Q: What does DFT (r2SCAN) give for tetragonal NpOs₂Si₂ (100) (space group I4/mmm, tetragonal) (6.2 Å film) (remark: doubtful: the cell isn't fully relaxed)?
A: The electron work function is 4.30 eV.